Computed values

HSE06 gives Hf-site Ca neighboring Hf-site Sn in m-HfO<sub>2</sub> a net spin moment (charge -2) of 0 μB.
HSE06 predicts that Si-site Al neighboring C-site O in 4H-SiC has a net spin moment (charge +1) of 0 μB, a net spin moment (charge 0) of 1 μB and a net spin moment (charge -1) of 0 μB.
HSE06 gives Zr-site Ca neighboring Zr-site Ga in monoclinic ZrO<sub>2</sub> in #14 a net spin moment (charge -3) of 0 μB.
HSE06 predicts that O-site S neighboring Ga-site Si in monoclinic Ga<sub>2</sub>O<sub>3</sub> (remark: S_O–Si_Ga(+7) may not be converged; the host may rearrange around S_O–Si_Ga(+7)) has a net spin moment (charge +7) of 0 μB.
HSE06 predicts that Si-site C neighboring a Si vacancy in alpha-quartz SiO<sub>2</sub> (remark: C_Si–v_Si(0) may not be converged; C_Si–v_Si can rearrange into a lower defect) has a net spin moment (charge 0) of 0 μB.
HSE06 predicts that N on As's site next to interstitial H in zinc-blende GaAs in F-43m has a net spin moment (charge +1) of 0 μB and a net spin moment (charge 0) of 1 μB.
HSE06 gives F on O's site next to Si on Ge's site in alpha-quartz GeO2 in P3121 (remark: F_O–Si_Ge(-1) has rearranged away from the named sites) a net spin moment (charge -1) of 0 μB.
HSE06 gives Be on B's site next to a vacancy of N in BN in F-43m (remark: Be_B–v_N(-2) has rearranged away from the named sites) a net spin moment (charge -2) of 0 μB.
HSE06 gives Mo on W's site next to O on Se's site in 2H-WSe2 in P63/mmc a net spin moment (charge 0) of 0 μB.
HSE06 gives O on P's site in zinc-blende GaP in F-43m a net spin moment (charge +1) of 0 μB, a net spin moment (charge 0) of 1 μB and a net spin moment (charge -1) of 0 μB.
HSE06 predicts that Si-site Al neighboring a Si-on-Hf antisite in zircon-type HfSiO<sub>4</sub> (remark: Al_Si–Si_Hf can rearrange into a lower defect) has a net spin moment (charge 0) of 1 μB, a net spin moment (charge -1) of 0 μB, a net spin moment (charge -2) of 1 μB and a net spin moment (charge -3) of 0 μB.
HSE06 gives a Zn vacancy in wurtzite ZnO a net spin moment (charge +1) of 3 μB, a net spin moment (charge 0) of 2 μB, a net spin moment (charge -1) of 1 μB and a net spin moment (charge -2) of 0 μB.
HSE06 gives Ti-site Mg neighboring Ti-site Nb in anatase (TiO<sub>2</sub>) a net spin moment (charge -1) of 0 μB.
HSE06 gives Ag on Cd's site next to In on Cd's site in zinc-blende CdTe in F-43m a net spin moment (charge 0) of 0 μB.
HSE06 gives O-site F neighboring O-site N in ZnGaInO<sub>4</sub> in #10 (an ordered alloy) (remark: F_O–N_O(+4) may not be converged) a net spin moment (charge +4) of 2 μB.
HSE06 predicts that substitutional As neighboring substitutional Sn in Si-I has a net spin moment (charge +1) of 0 μB.